YVOSe$_{2}$ (C2/m), non-spin-polarized | PBEsol | density of states N(E) averaged over approximately E$_{F}$ ± 0.2 eV 1.292 states/eV per atom | ΔE with respect to the FM-initialized state 396.7 meV per V atom
HgS (P63/mmc) | r2SCAN+D3(BJ) | density of states N(E) averaged over approximately E$_{F}$ ± 0.2 eV 0.222 states/eV per atom | mean Fermi speed 3.933 10⁵ m/s | relative energy vs. the P3221 polymorph 236.4 meV per atom
NpP (Pm-3m) | rVV10 | density of states N(E) averaged over approximately E$_{F}$ ± 0.2 eV 1.935 states/eV per atom | mean Fermi speed 1.657 10⁵ m/s | near-E$_{F}$ spin polarization 91.31 % | Hill-averaged shear modulus G$_{H}$ 11.99 GPa | VRH Young's modulus 34.56 GPa | maximum local spin moment 3.543 μB [experiment: NpP (NaCl type, Fm-3m): ordered moment 1.8 μB (for Np, smaller of two moments in 3+3- structure)]
SrRu$_{2}$Sn$_{2}$ (I4/mmm) | PBEsol+SOC | density of states N(E) averaged over approximately E$_{F}$ ± 0.2 eV 0.458 states/eV per atom
CoNiP (P4/nmm), +3% isotropic strain within the (100) plane | HSEsol (remark: doubtful: the average over energy may be far from the value at the Fermi level itself, and can even change the other way) | density of states N(E) averaged over approximately E$_{F}$ ± 0.2 eV 0.086 states/eV per atom
Co$_{2}$PdMn$_{4}$ (I4mm) | PBEsol (remark: not the ground state; doubtful) | density of states N(E) averaged over approximately E$_{F}$ ± 0.2 eV 1.248 states/eV per atom | near-E$_{F}$ spin polarization 23.75 % | maximum local spin moment 1.511 μB
FeCo$_{2}$Ni (I$\bar{4}$m2), +0.8% isotropic strain within the (001) plane | HSE06 | density of states N(E) averaged over approximately E$_{F}$ ± 0.2 eV 0.303 states/eV per atom | near-E$_{F}$ spin polarization -36.26 % | maximum local spin moment 3.256 μB
HfNb$_{3}$Si$_{2}$Ge$_{2}$ (Pm) | PBEsol | density of states N(E) averaged over approximately E$_{F}$ ± 0.2 eV 0.563 states/eV per atom
CuAgNiSn$_{2}$ (P3m1) | r2SCAN | density of states N(E) averaged over approximately E$_{F}$ ± 0.2 eV 0.311 states/eV per atom
MnAgIn2Te4 (I-42m), +3% biaxial strain in the (001) plane, other dimensions held | LDA | density of states N(E) averaged over approximately E$_{F}$ ± 0.2 eV 0.385 states/eV per atom | near-E$_{F}$ spin polarization -60.28 % | maximum local spin moment 4.420 μB
BaAgInGa$_{2}$ (Imm2) | SCAN | density of states N(E) averaged over approximately E$_{F}$ ± 0.2 eV 0.383 states/eV per atom
HfTiCSi (Pm), ε$_{biax}$ = +3% in the (100) plane, all other strains zero | PBEsol | density of states N(E) averaged over approximately E$_{F}$ ± 0.2 eV 0.413 states/eV per atom | total energy per atom referenced to zero strain 27.53 meV per atom | mean in-plane stress (negative in compression) 9.961 GPa
W$_{2}$HfS$_{5}$Te (P3m1) | LDA | density of states N(E) averaged over approximately E$_{F}$ ± 0.2 eV 0.174 states/eV per atom
Sc$_{4}$CoCu$_{2}$Ga (R$\bar{3}$m), +1.2% isotropic strain within the (10$\bar{1}$0) plane | PBEsol | density of states N(E) averaged over approximately E$_{F}$ ± 0.2 eV 0.624 states/eV per atom | total energy per atom referenced to zero strain 2.518 meV per atom | mean in-plane stress (negative in compression) 2.009 GPa
LiYbAu$_{2}$P$_{2}$ (P$\bar{3}$m1), using the LiYbCu$_{2}$P$_{2}$ cell parameters | PBEsol | density of states N(E) averaged over approximately E$_{F}$ ± 0.2 eV 0.531 states/eV per atom | Hill-averaged shear modulus G$_{H}$ 36.28 GPa | VRH Young's modulus 102.0 GPa | C$_{11}$ 318.9 GPa | C$_{12}$ 163.2 GPa | C$_{13}$ 129.0 GPa
Sc$_{5}$Sb$_{4}$Se (I4/m) | r2SCAN | density of states N(E) averaged over approximately E$_{F}$ ± 0.2 eV 0.261 states/eV per atom